First-principles data

formula & symmetry & system & theory & remark & result \\
\hline
ScIrCoIn (1 1 0) & F-43m & 6.7 Å film & r2SCAN+rVV10 & - & surface energy 2.04 J/m2 \\
TiVCl$_{6}$ & C2/m & - & r2SCAN+rVV10 & - & lattice constant a 6.119 Å; lattice constant b 10.60 Å; lattice constant c 5.880 Å \\
Co$_{3}$Si$_{7}$ & Im-3m & In substituting for Si (4-fold site), 1 in 28 & GGA-PBEsol & - & calculated gap between filled and empty levels 0.000 eV \\
In2Ga2AlAs5 & I-4m2 & (100) surface, 4.1 Å film & r2SCAN+SOC & doubtful: it includes the strain energy of another functional's geometry & surface energy 0.54 J/m2 \\
K$_{2}$TlInO$_{4}$ & P2/m & neutral vacant O site (next to 2 In and 1 Tl), 32-atom cell & r²SCAN & - & mean outward shift of the defect site's first shell of neighbours -0.006 Å; largest shift of a host atom 0.467 Å \\
Y3AuAl3Si2 & P-62m & - & GGA-PBEsol & - & volume 19.3 Å³/atom \\
BaPt$_{4}$Si$_{4}$ & I4/m & La substituting for Ba, 1 in 4 & r2SCAN+SOC & doubtful: it includes the strain energy of another functional's geometry & substitution energy 0.02 eV \\
Ti$_{2}$RuNiGe$_{2}$ (1 0 0) & Pmn2$_{1}$ & 5.7 Å film & PET-OMat-S (machine-learned potential) & doubtful: the cells may differ in a second way, such as a distortion that only some of them made, so their differences needn't come from the stated change & surface energy 1.91 J/m2 \\
Sr3Ca5 & Cmmm & - & r2SCAN+rVV10 & - & density of states within about 0.4 eV of the Fermi level 1.109 states/eV per atom \\
TaNi$_{14}$Ga & P4/mmm & Mn substituting for Ni (site 1 of 5), 1 in 28 & r2SCAN+rVV10 & doubtful: it includes the strain energy of another functional's geometry & substitution energy -1.06 eV \\
CsNiI$_{3}$ (10-10) & P6$_{3}$/mmc & 13.7 Å film & GGA-PBEsol & not the ground state & largest spin moment on one atom 1.236 μB \\
RbMgMnCl$_{6}$ (1 0 0) & C2 & 13.0 Å film & MS1 & doubtful: it includes the strain energy of another functional's geometry & surface energy 0.12 J/m2 \\
HfZrN$_{2}$ (11-20) & P6$_{3}$/mmc & 7.9 Å film & HSE & - & density of states within about 0.2 eV of the Fermi level 0.247 states/eV per atom \\
CdSn$_{3}$Se$_{4}$ (10-10) & R-3m & 6.0 Å film & HSE & - & ionization energy 4.92 eV \\
MgLa$_{2}$Ga$_{2}$ & P4/mbm & Li substituting for Ga, 1 in 12 & GGA-PBEsol & - & substitution energy 1.25 eV \\
TlCO2H & Pnna, orthorhombic & (001) facet, 5.8 Å slab & GAM & - & electron affinity 3.47 eV \\